DFT results

Te on P's site in zinc-blende InP (F-43m) (charge +1) was studied in r2SCAN, where its Te self-force constant (same in all directions) equals 7.5 eV/Å².
A tellurium-on-arsenic substitution in indium arsenide (q = +1) was studied in PBEsol (remark: the host's gap nearly or wholly closes in this functional), where its Te self-force constant (same in all directions) equals 6.4 eV/Å².
Within r2SCAN, a tellurium-on-carbon substitution in 3C-silicon carbide (q = +2) is found to have a Te self-force constant (same in all directions) of 26.2 eV/Å².